Calculated properties

According to RPBE, an isolated W adatom at the B-type step (triangular microfacet) on Ir(111) (remark: the adatom is metastable, as it's lower once it enters or rearranges the surface) has a step-foot site energy referenced to the terrace of -0.846 eV.